A-type lanthanum oxide, substitutional Sn on the La site, charge 0, spin 1/2, about C3v symmetry, nucleus: La with 7 O at 2.38 to 2.76 Å, 5.33 Å from the atom with the most spin, mean of 3 alike
functional: r²SCAN on HSE06 geometries
remark: this charge is never the stable one; the isotropic part lacks core polarization
isotropic part of the ¹³⁹La hyperfine tensor: 8.57 MHz
anisotropic ¹³⁹La hyperfine coupling constant b (A∥ = a + 2b): 0.19 MHz